Computed values

| Formula | Symmetry | Theory | Calculated bandgap [eV] |
|---|---|---|---|
| Y4Os2Ni2SiGe7 | Cm | HSE | 0.00 |